| Formula | Symmetry | System | Theory | Remark | Result |
|---|---|---|---|---|---|
| H_i defect in amorphous In-Si oxide, cation ratio In:Si = 5:1 | - | 155-atom supercell, sample 3 | DD-PBE0 + transition-state theory with r2SCAN prefactors | a learned potential made the glass; the activation energy is too high, to judge by measurements on In-Ga-Zn oxides | log10 of the defect diffusivity in cm²/s, charge +1, 100 °C -21.0; log10 of the defect diffusivity in cm²/s, charge +1, 200 °C -16.8; log10 of the defect diffusivity in cm²/s, charge +1, 300 °C -14.1; log10 of the defect diffusivity in cm²/s, charge +1, 400 °C -12.1 |
| amorphous InGaZnO_x (In/Ga/Zn molar ratio 1/3/2) | - | Ga atom (bonded to 5 O; 3.94 Å from the defect) at an O vacancy (charge +2; the missing O was bonded to 1 In and 2 Ga; nearest metals In at 2.2 Å, Ga at 2.4 Å, Ga at 2.8 Å, Ga at 2.9 Å and Zn at 3.0 Å) | HSE06 on r2SCAN geometries | such values missed their lab check; a learned potential made the glass | gallium-71 quadrupolar coupling C_Q -17.4 MHz |
| first intermediate on the reaction path for Si–Ge cleavage by NH2O⁻(aq) in SiGe modeled as the SiH(GeH3)2-GeH3 cluster | - | 3 further explicit waters, etchant at 1 mol/L, associative path; at this point: adduct | B3LYP-D4/C-PCM | - | Si–Ge(leaving group) distance 2.399 Å; interatomic distance between Si and O in the new bond 1.881 Å; bond angle between the newly attached and departing groups 95 degrees |
| Ga_Si point defect close to the interface of amorphous SiO2 on amorphous InGaZnO4 | - | at a depth of 1.3 Å in amorphous SiO2 from interface 1, 4-fold coordinated by O | HSE06 | one site in one model; shallow levels aren't counted | most stable defect charge state with the Fermi energy at the amorphous InGaZnO4 valence-band edge 1 e; equilibrium charge state at EF = EC in a-InGaZnO4 -1 e |
| aqueous-phase reaction with reactants H3PO4 + Hf(OH)3(OHfF2(OH)) and products P(O)(OH)2(OHfF2(OH)) + Hf(OH)4 | - | pure water as a continuum only, non-dissociated solutes at 1 mol/L | DLPNO-CCSD(T)/CBS//B3LYP-D4 plus ωB97M-V/SMD solvation | checked against only a few measurements | ΔrG(25 °C) -6.4 kJ mol⁻¹ |
| β-Ga2O3 (space group C2/m) doped with 1.6×10²¹ cm⁻³ V (4.17% substitution on the Ga sublattice) | - | ordered neutral dopants, site CN = 6 (O neighbors), undoped-host lattice (r2SCAN), site sym. m, w/o SOC | HSE06 on r2SCAN geometries | not checked against measurements | mean position of the second-lowest majority-spin-channel V-d state in the conduction band with respect to the valence-band top 7.17 eV; bottom of the second-lowest majority-spin V d level in the conduction band above the valence band edge 6.81 eV; top of the second-lowest spin-majority V d sub-band lying in the conduction band relative to the valence band maximum 7.56 eV; filling fraction of the second-lowest V d level in the conduction band for the majority spin 0.0 %; V character of the second-lowest majority-spin V d resonance in the conduction band 54 % |
| conversion of Ta(NH2)Br5* to Ta(HBr)(NH)Br4* on N-terminated ε-TaN(10-11) | - | - | r2SCAN+rVV10//rev-vdW-DF2 | the same calculation in rev-vdW-DF2 missed its lab check; only an estimate, as no saddle converged; the top lies below the separated reactants or products | forward barrier Ea,fwd, referenced to the adsorbed reactant 1.00 eV |
| gas-phase insertion reaction of SiHCl with NiCl2 giving Ni(SiHCl2)Cl | - | - | ωB97M-V//ωB97X-D3(BJ) | this method missed its lab check on activation energies; spin-contaminated; part of the path wasn't followed, so the barrier may be higher | H(TS) − ΣH(isolated reactants) at 298 K for the singlet path -75.0 kJ mol⁻¹ |
| wurtzite ZnO co-doped with Na (4.17% of cation sites) and Ga (4.17% of cation sites) | - | zero stress, single Zn44Na2Ga2O48 SQS, homogeneous polarization switching via the nonpolar h-BN-like phase | LDA | the same calculation in r2SCAN+rVV10 missed its lab check; real films switch at far lower fields | Ec (intrinsic, max. path slope, forward) 19.1 MV/cm; backward intrinsic coercive field (maximum-slope estimate from the switching path) 18.7 MV/cm |
| AlH2(C5H5)(ads) → AlH(C5H5)(ads) + H(ads) on RuAl(110) with mixed Al/Ru termination | - | - | optB88-vdW//rev-vdW-DF2 | the same calculation in rev-vdW-DF2 missed its lab check; an adsorbate's ring lies on the surface, and has nearly left its metal; the top lies below the separated reactants or products | forward barrier Ea,fwd, referenced to the adsorbed reactant 0.04 eV |
| SiHCl3(ads) → SiHCl2(ads) + Cl(ads) on Si-terminated Mo3Si(110) at an Cl precoverage of 8.9 nm⁻² | - | in-plane cell area 1.35 nm² | RPBE//rev-vdW-DF2 | the layer rearranges into a higher form than its reference, and a lower one may exist; the saddle has no imaginary mode on a rigid slab; the surface itself rearranges; DFT didn't follow the whole path; the saddle is mainly another motion than the bond's breaking | activation barrier for the back reaction starting from separately adsorbed products 0.95 eV |
| p(2×2)-O/Ir(111) (0.25 ML, fcc hollow) | - | C atom (in C7H9; bonded to H and 2 C; C-C 1.39 to 1.40 Å) of the adsorbed product of the step Ru(EtCp)2 → Ru(EtCp)* + EtCp*, surface concentration Γ = 0.98 nm⁻² | PBEsol ΔSCF on r2SCAN+rVV10 geometries | its lab check passed, but had no case like this; the product may have lower forms | binding energy of the C 1s photoemission line (zero at the Fermi level, calibrated using one measured line) 283.83 eV |
| amorphous InGaZnO4 of low density (5.53 g/cm³) | - | O atom (neighbours Zn at 2.02 Å (which has 5 O), Zn at 2.06 Å (4 O), In at 2.17 Å (5 O), In at 2.22 Å (6 O)), defect-free, quenched sample 6, 1 eV broadening, energy scale calibrated to ZnO's measured peak | r2SCAN with half a core hole | not checked against measurements; a learned potential made the glass | O K-edge absorption cross section at the 1st of 3 peaks 1.28 Mb; O K-edge absorption cross section at the 2nd of 3 peaks 1.02 Mb; O K-edge XANES intensity at the top of peak 3 of 3 (as a cross section) 0.60 Mb |
| bare a-Al2O3 | - | surface Al atom (bonded to 4 O, and to Cl of the adsorbate; 1.0 Å below the adsorbate-free surface's top heavy atom) beside intact adsorbed ZrCl4, surface concentration Γ = 0.90 nm⁻² | HSE06 ΔSCF on r2SCAN+rVV10 geometries | its lab check passed, but had no case like this; one small patch, and a learned potential made the glass; its calibration, in a metal, may not carry over; at best metastable, as a reacted form is lower | binding energy Eb of the aluminum 2p3/2 level with respect to the vacuum level of the surface without adsorbates (calibrated to one measured line) 80.52 eV |
| 6-atom Ni nanocluster on a single-layer 1T-PtSe2 nanosheet | - | no reaction with the surface | HSE06+D3(BJ)//r2SCAN+rVV10 | the same calculation in r2SCAN+rVV10 missed its lab check; a larger cell may hold a lower, longer shape; rests on an intact structure that is metastable against reacting with the surface; the program warned about an electronic state; the flat form isn't level | ΔE(upright or heaped − flat-lying) -0.32 eV |
| rutile TiO2 | P42/mnm | Pt on Ti's site, net spin 1 μB at charge +1 and 0 μB at charge 0 | r2SCAN | depends on the cell's size; from an extrapolated curve; such values missed their lab check | ΔE_rel at q = +1, initial geometry q = 0 0.51 eV; Huang–Rhys factor in charge state +1, starting from the geometry of charge state 0 12 |
| H2O2-mediated oxidation of the Ge–Ge bond of Ge(GeH3)(SiH3)(OH)-GeH3 (a molecular model of SiGe) in water | - | single-step oxidation in 1 M etchant, 3 extra water molecules treated explicitly | LC-ωPBE-D3(BJ)/SMD//B3LYP-D4 | this method missed its lab check; a lower path may exist; ωB97M-V's barriers for Ge and SiGe are far above those from measured etch rates | largest free energy barrier at 25 °C measured from the reactants or any preceding minimum 172.5 kJ mol⁻¹; common logarithm of the transition-state theory (TST) rate per bond per second in 1 molar etchant at 25 °C -17.4 |
| amorphous Al2O3 on (-201) β-Ga2O3 | - | O atom (bonded to 1 H at 0.96 Å and 3 Ga at 1.95 to 2.22 Å; bonded to the added H; 3.2 Å into the β-Ga2O3 from the interface) at interstitial H (charge +1; 4.0 Å into the β-Ga2O3 from the interface) in a stack | r2SCAN ΔSCF on HSE06 geometries | atoms' shifts narrowly missed their lab check; one small model of the interface; the glass has partly ordered | O 1s core-level shift (CLS) referenced to the same atom in the defect-free cell 2.61 eV |
| second intermediate in the aqueous cleavage of the Ga-O bond of Ga(OH)2(H2O)-OSn(OH)3 (a cluster model of an oxide of In, Ga, Zn or Sn, such as IGZO or ITO) by HF2⁻ | - | 3 further explicit waters, etchant at 1 mol/L, a path on which the metal first binds the new group; at this point: with the bond whole and a new group other than water on the metal | B3LYP-D4/C-PCM | - | Ga–O(leaving group) distance 1.954 Å |
| diamond cubic silicon | - | calcium in an interstitial position, charge 0, spin 1, about C3v symmetry, nucleus: Ca with 10 Si at 2.56 to 2.82 Å, part of the defect and with the most spin | DD-PBE0 on HSE06 geometries | probably depends on the cell's size | ⁴³Ca quadrupolar coupling constant CQ -0.35 MHz; site spin magnetisation (Voronoi-cell integration) 0.117 electrons |
| an O vacancy near the interface of orthorhombic Hf0.5Zr0.5O2(100) on amorphous Al2O3 | - | 5.8 Å into the orthorhombic Hf0.5Zr0.5O2 from interface 2, at a site bonded to 2 Hf + 1 Zr | r2SCAN | one site in one model; the same calculation in HSE06 missed its lab check | disproportionation energy U_eff for 2 D^q → D^(q+1) + D^(q−1), q = +1 0.44 eV |
| clean Si0.5Ge0.5(001)-2×1 | - | band of the rock of SiH2 bonded to C and Si (mixed with the motion of the slab's own bonds; Si-Si stretch of SiH2 bonded to C and Si; one mode per cell) at the reacting site after the step SiH3CH3(g) → SiH2CH3* + H* (at the two atoms of one dimer (bare Si and bare Si)), in-plane cell area of 2.5 nm² | r2SCAN+rVV10 | the product may have lower forms | weight of the assigned motion in the band 49 % |
| uncovered (0001) face of cobalt | - | C atom (in C2H5Zn; bonded to 3 H and C) of the adsorbed product of the step ZnEt2 → ZnEt* + Et*, surface concentration Γ = 1.19 nm⁻² | PBEsol ΔSCF on r2SCAN+rVV10 geometries | its lab check passed, but had no case like this; the product may have lower forms; the hole is probably overscreened in this small cell; a charge-transfer final state, so the main line may lie higher | binding energy of the C 1s photoemission line (zero at the Fermi level, calibrated using one measured line) 284.48 eV |
| 2H-aluminum nitride | - | aluminum-site scandium adjacent to a nitrogen interstitial, charge +1, spin 1, about Cs symmetry, nucleus: Al with 4 N at 1.84 to 1.91 Å, 2.6 Å from the atom with the most spin, mean of 2 alike | HSE06 | the isotropic part lacks core polarization | smallest-magnitude principal value of the ²⁷Al hyperfine tensor 22.0 MHz; intermediate-magnitude principal value of the ²⁷Al hyperfine tensor 22.4 MHz; largest-magnitude principal component of A(²⁷Al) 35.9 MHz |
| the reaction Ni(C2H5)Cl* + H* → NiCl* + C2H6* on Al-terminated Ni2Al3(10-11) | - | - | harmonic transition-state theory on r2SCAN+rVV10//rev-vdW-DF2 | the same calculation in rev-vdW-DF2 missed its lab check on barriers; the saddle is only one stage's, and another may be higher; DFT didn't follow the whole path | log10 of the forward rate constant in site⁻¹ s⁻¹ at 200 °C and unit coverages 2.4; log10 of the forward rate constant in site⁻¹ s⁻¹ at 300 °C and unit coverages 4.3; log10 of the forward rate constant in site⁻¹ s⁻¹ at 400 °C and unit coverages 5.6; log10 kb (s⁻¹ per site, unit coverages) at 300 °C 5.5 |
| hafnium oxide | - | recoil event initiated on the oxygen sublattice, m-phase (baddeleyite, a < b < c, β = 99°), PKA coordinated by 3 Hf, 192 atoms, T = 0 K, recoil along [0.56 1 0.7] at 55° to a bonded-neighbour direction, passing 0.8 Å from the O atom 2.7 Å downrange, one trajectory, E_PKA = 35.7 eV | r2SCAN molecular dynamics | - | recoil atom kinetic energy after 2.71 fs 33.73 eV; recoil atom kinetic energy after 3.8 fs 32.05 eV; recoil atom kinetic energy after 5.48 fs 28.96 eV; recoil atom kinetic energy after 8.44 fs 24.10 eV; recoil atom kinetic energy after 12.36 fs 19.64 eV; recoil atom kinetic energy after 18.39 fs 12.08 eV |
| uncovered (110) face of molybdenum | - | Cl atom (bonded to Al, and to 2 Mo of the surface) of intact adsorbed AlMeCl2, surface concentration Γ = 0.89 nm⁻² | RPBE ΔSCF on r2SCAN+rVV10 geometries | its lab check passed, but had no case like this; at best metastable, as a reacted form is lower | binding energy of the Cl 2p3/2 photoemission line (zero at the Fermi level, calibrated using one measured line) 199.34 eV |
| hydroxylated α-cristobalite SiO2(101) (single silanols, 4.9 OH/nm²) | - | reaction O-H* + ZrCp(NMe2)3 → O-Zr(NMe2)3* + CpH (first ligand exchange), in-plane supercell area of 1.63 nm² | r2SCAN+rVV10 | - | change in zero-point energy from the adsorbed initial state to the transition state -0.14 eV; zero-point correction to ETS − E(separated reactants) -0.15 eV; ZPE contribution to the adsorption energy of the intact reactant 0.00 eV |
| hafnon (hafnium silicate) | - | hafnium-site germanium, net magnetization 1 μB (q = +1), 0 μB (q = 0) | HSE06 | such values missed their lab check | ħΩ (charge +1, +1/0 configuration coordinate) 31 meV; ΔE_rel at q = 0, initial geometry q = +1 1.30 eV; Huang–Rhys factor in charge state 0, starting from the geometry of charge state +1 31; ħΩ (charge 0, +1/0 configuration coordinate) 36 meV; emission FWHM at 0 K for electron capture in charge state +1 0.61 eV |
| a regular Al-O bond near the interface of Al2O3 on GaN(0001) | - | 1.1 Å into the amorphous Al2O3 from interface 2, the N face, (000-1), of GaN against Al2O3, total charge 0, reaction: among the atoms of Al-O + HF, a step that breaks Al-O and O-H and forms Al-O and O-H | r2SCAN+rVV10 + transition-state theory with a kT/h prefactor | one path at one site in one model; a more direct path may be much lower; more than one step, with one saddle converged; not checked against measurements | log10(kf/s⁻¹) with zero-point energy correction at 125 °C -16.0; log10(kf/s⁻¹) with zero-point energy correction at 400 °C -3.9; log10 of the ZPE-corrected reverse rate constant in s⁻¹ at 125 °C -11.2; log10 of the ZPE-corrected reverse rate constant in s⁻¹ at 400 °C -1.1 |
| amorphous GaZnO_x (Ga/Zn = 1/1) | - | O atom (bonded to 3 Ga; 3.07 Å from the defect) at an O vacancy (charge 0; the missing O was bonded to 1 Ga and 3 Zn; nearest metals Zn at 1.6 Å, Ga at 1.6 Å, Zn at 1.8 Å, Ga at 3.0 Å and Zn at 3.0 Å) | HSE06 on r2SCAN geometries | such values missed their lab check; a learned potential made the glass | ¹⁷O NMR quadrupolar coupling parameter C_Q 5.91 MHz |
| fluorinated bixbyite In2O3(111) bearing 3.4 F per nm² in bridging sites | - | recoil ejection of O from the surface, O held by 3 O-In bonds to the surface, 0.63 Å below the outermost atom, knocked at 50° to the outward normal with a random open azimuth, 7.463 eV recoil, single trajectory, 1.78 nm² slab cell, 0 K | r2SCAN molecular dynamics | - | upward displacement of the O atom at 9.05 fs 0.55 Å; upward displacement of the O atom at 17.58 fs 1.07 Å; upward displacement of the O atom at 26.25 fs 1.54 Å; upward displacement of the O atom at 38.73 fs 2.05 Å; upward displacement of the O atom at 54.97 fs 2.50 Å; upward displacement of the O atom at 84.12 fs 3.02 Å |